First-principles data

Formula  Space group  Case  Functional  Result
Al2 S3  Cc  -  DFT-r2SCAN  lattice thermal conductivity in its best direction at 300 K by the Boltzmann equation in r2SCAN 13.13 W/(m K)
Al1 Co4 Fe5  P4/m  -  phonons alone in PBEsol, with the spins held in order, at 300 K  phonon-limited resistivity at 300 K 4.77 μΩ cm; phonon-limited mean free path of electrons at 300 K 33.0 nm
Au3 K1 Si2 Sn1 Te6  P312  -  r²SCAN+rVV10  bulk modulus 26 GPa
AlAsO4  Cmmm  temperature: 300, grain: 20  DFT-r2SCAN  lattice thermal conductivity along c at 300 K by the Boltzmann equation in r2SCAN 68.40 W/(m K)
V6GeAs  Pm-3  spin-orbit: if heavy  DFT-r2SCAN  logarithmic mean energy of the phonons that couple in r2SCAN, with any correction for spin-orbit coupling 24.7 meV; London penetration depth without defects in r2SCAN, with any correction for spin-orbit coupling 83 nm; coherence length without defects in r2SCAN, with any correction for spin-orbit coupling 12 nm; spread of the superconducting gap over the Fermi surface in r2SCAN, with any correction for spin-orbit coupling 45 %; product of λ and the phonons' mean square energy in r2SCAN, with any correction for spin-orbit coupling 658 meV²
Bi3 Po4  R-3m  start: r²SCAN  G₀W₀@r²SCAN  lifetime of electrons at 2 eV by G0W0 5.7 fs; inelastic mean free path of electrons at 2 eV by G0W0 4.8 nm; lifetime of holes at 2 eV by G0W0 11.7 fs; inelastic mean free path of holes at 2 eV by G0W0 10.9 nm; inelastic mean free path of electrons at 5 eV by G0W0 2.9 nm
Li3Ti8Co3Ni6Sn8  R3m  -  r²SCAN+rVV10  shear modulus 68 GPa; Young's modulus 175 GPa
Cu1 K3 O2  P41212  -  r²SCAN+U, at 300 K with vibrations  volume at 300 K with vibrations by r2SCAN+U 20.64 Å³ per atom